Crystal  Symmetry  Case  Theory  Calculated min. direct gap [eV]
Ga2CS  R3m  -2% uniaxial strain along [0001]  PBE  1.188
ordered Na2S0.5Se0.5  P4/mmm  -1% biaxial strain in the (001) plane  GW (G₀W₀@PBE)  3.944